DFT results

When a B atom (bonded to 3 F, and to O of the surface) of intact adsorbed BF3 on half-monolayer (2×1) phase of O in triply coordinated sites on Mo(110) (coverage 0.89 per nm²) is calculated with RPBE ΔSCF on r2SCAN+rVV10 geometries (remark: not checked against measurements), the core-level B 1s binding-energy shift (relative to B bonded to 3 F in gaseous BF3, after adding the adsorbate-free surface's work function) is -4.10 eV.
When the etch step *TiF2 + HF(g) → *TiF2-F + H (on 1 O) (HF splitting its H-F bond; once the site has reacted with 2 HF) on SrTiO3(001) (tetragonal phase, TiO2 termination, no adsorbates) (1.21 nm² cell) is calculated with r2SCAN+rVV10 (remark: not checked against measurements; a barrierless path may exist; a lower path may exist; the reference surface relaxed to a lower form), the activation barrier (from an intermediate) is 0.36 eV and the transition-state energy (relative to the separated reactants) is -0.39 eV.
When O-site C in monoclinic ZrO2 (space group P21/c) (charge +3, spin 1/2, on the O site with 3 Zr at a mean 2.09 Å, about C1 symmetry, nucleus: O with 1 C at 1.39 Å and 3 Zr at 2.21 to 2.65 Å, 1.39 Å from the atom with the most spin) is calculated with r2SCAN on HSE06 geometries, the quadrupole coupling eQVzz/h of ¹⁷O is -7.74 MHz and the net spin on the atom (in its Voronoi cell) is 0.092 electrons.
When Ti vacancy diffusion in TiSi2 (space group Fddd) (self-diffusion, axes a < b < c, rich limits set by the pure elements or spontaneous vacancies, ignoring other compounds) is calculated with DFT (r2SCAN) (remark: this method missed its lab check; an upper bound; diffusion in real samples may be far faster), the activation energy of diffusion with equilibrium vacancies (Ti-rich) is 7.99 eV and the activation energy of diffusion with equilibrium vacancies (Si-rich) is 6.41 eV.
We ran transition-state theory with Eckart tunneling on r2SCAN-D4//ωB97X-D3(BJ) on the gas-phase reaction MoCp2 + HOSiH2OSiH2OH → MoH(OSiH2OSiH2OH)Cp2 (second reactant: a molecular model of a pair of neighbouring silanols; surface modeled: silica) (remark: not checked against measurements; a proton relay through the neighboring OH wasn't searched, and can be far lower; needs a change of spin, so may be far slower) and found that its log10 of the rate constant in cm³ molecule⁻¹ s⁻¹ (100 °C, singlet path, high-pressure limit) is -16.3, its log10 of the rate constant in cm³ molecule⁻¹ s⁻¹ (200 °C, singlet path, high-pressure limit) is -16.6, its log10 of the rate constant in cm³ molecule⁻¹ s⁻¹ (300 °C, singlet path, high-pressure limit) is -16.7 and its log10 of the rate constant in cm³ molecule⁻¹ s⁻¹ (400 °C, singlet path, high-pressure limit) is -16.7.
We ran PBE0-D3(BJ)//ωB97X-D3(BJ) on electron-impact ion-pair formation from gas-phase SeH(SiH3) giving Se(SiH3)⁺ and H⁻ (remark: not checked against measurements) and found that its thermochemical threshold energy at 0 K is 11.67 eV.
When the reaction AlI3* + CuCl* → AlClI3* + Cu* on the Al-terminated θ-CuAl2(001) surface is calculated with harmonic transition-state theory on r2SCAN+rVV10//rev-vdW-DF2 (remark: the same calculation in rev-vdW-DF2 missed its lab check on barriers; further bonds break past the saddle), the log10 of the forward rate constant in s⁻¹ (200 °C, per site at unit coverages) is 12.2, the log10 of the forward rate constant in s⁻¹ (300 °C, per site at unit coverages) is 12.4 and the log10 of the forward rate constant in s⁻¹ (400 °C, per site at unit coverages) is 12.5.
When AlF on the mixed aluminum/iridium-terminated IrAl (110) surface is calculated with optB88-vdW//rev-vdW-DF2 (remark: the same calculation in rev-vdW-DF2 missed its lab check), the adsorption energy (negative if bound) is -3.09 eV and the formation energy (against Al(s), HF(g) and H2(g)) is -3.25 eV.
When an O atom (of a hydroxyl; neighbours Zn at 1.99 Å (which has 4 O), Zn at 2.04 Å (4 O), Zn at 2.06 Å (4 O); H at 0.969 Å; 0.97 Å from the defect) at interstitial H (charge -1; as a hydroxyl; nearest metals Zn at 2.5 Å, Zn at 2.5 Å, In at 2.5 Å, Zn at 2.6 Å and Zn at 2.8 Å) in amorphous oxide of In and Zn in the atomic ratio 1:2 is calculated with DFT (r2SCAN) (remark: such values missed their lab check; a learned potential made the glass; metals trap two of the electrons, and in HSE06 such forms are almost never as stable as charge +1), the quadrupole coupling C_Q of ¹⁷O is -6.55 MHz and the field-gradient asymmetry η is 0.61.
We ran ωB97M-V/SMD//B3LYP-D4 on the wet-etch step in which aqueous F⁻ breaks the Hf-O bond of the HfO2 cluster model Hf(OH)3-OHf(OH)3 (1 further explicit water, etchant at 1 mol/L, a path on which the metal first binds the new group) (remark: this method missed its lab check; the metal has fewer neighbors than in many solids, so may react far more easily than its film; the metal may hold too few waters; with so few waters the separated reactants lie too high, so the etchant seems too reactive; ωB97M-V's barriers on metals are below measured ones; forms with a further bridge, which can be much lower, were left out) and found that its Gibbs energy barrier at 25 °C (largest rise from the reactants or any minimum reached first) is 64.2 kJ/mol and its log10 of the Eyring rate per bond in s⁻¹ (25 °C, 1 mol/L of etchant) is 1.6.
We ran scalar-relativistic r2SCAN on a pair of neutral V and Ir atoms in vacuum (lowest electronic state found) and found that its energy of the next electron configuration found above the lowest (0.3 Å apart) is 0.27 eV, its energy of the next electron configuration found above the lowest (0.35 Å apart) is 0.09 eV, its energy of the next electron configuration found above the lowest (0.45 Å apart) is 0.12 eV, its energy of the next electron configuration found above the lowest (0.5 Å apart) is 0.53 eV, its energy of the next electron configuration found above the lowest (0.6 Å apart) is 0.67 eV and its energy of the next electron configuration found above the lowest (0.7 Å apart) is 0.78 eV.
When a Zn atom (neighbours O at 1.89, 1.99 and 2.11 Å; H at 1.66 Å; nearest metal Ga at 2.74 Å; 1.66 Å from the defect) at interstitial H (charge -1; as H on metal; nearest metals Zn at 1.7 Å, In at 2.1 Å, Ga at 2.2 Å, In at 3.2 Å and In at 3.7 Å) in amorphous mixed oxide of indium, gallium and zinc in the atomic proportions 4:1:1 is calculated with r2SCAN ΔSCF (remark: not checked against measurements; a learned potential made the glass; usually not the lowest form at this charge; includes a lasting rearrangement of the glass; without the cell's charged background, about 0.2 eV higher per unit of positive charge), the core-level Zn 2p binding-energy shift (relative to its element's mean in the defect-free film) is 0.13 eV.